| Compound | Space group | System | Functional | Result | expt. |
|---|---|---|---|---|---|
| Ba2AlTaO6 | Fm-3m | - | HSE06 | calculated minimum vertical band gap 5.232 eV | - |
| monoclinic Ag$_{2}$Ga$_{2}$S$_{3}$Te | C2 | (001)-plane biaxial strain: +3% | DD-RSH-CAM | calculated minimum vertical band gap 2.074 eV | - |
| O3-nickel dioxide | - | - | DD-RSH-CAM | calculated bandgap energy 3.22 eV | - |
| hexagonal C$_{2}$GeTi$_{3}$ | P6$_{3}$/mmc | (0001)-plane biaxial strain: +1.6% | HISS+SOC | calculated bandgap energy 0.00 eV | unstrained C2GeTi3 (MAX phase, P63/mmc): band gap = 0 eV (a metal, no gap) |
| BiSbSSe2 | C2/m | - | r2SCAN+D3(BJ) | cell volume per atom 27.1 Å³ per atom | - |
| beta-tungsten diphosphide | - | applied [010]–[100] shear of +4.5% | rVV10 | DOS within ~0.2 eV of E$_{F}$ 0.183 states/eV per atom | - |
| SrCaAuSb | F-43m | +1.5% uniaxial strain along [100] | LDA | calculated minimum vertical band gap 0.434 eV | - |
| SrLi2SiTe4 | No. 121 | +2.4% biaxial strain in the (001) plane | r2SCAN | strain energy 4.935 meV atom⁻¹; mean in-plane stress σ$_{∥}$ (positive = tensile) 1.070 GPa | - |